Calculated properties

With ωB97X-D3(BJ), we obtain for the initial complex formed between HfI₄ and H₂O₂ in the gas phase before protolytic cleavage to Hf(OOH)I₃ and HI (spin-zero state) a d(H–I) for the bond formed by the reaction of 2.59 Å and a MBO of the H–I bond that forms in the reaction of 0.09.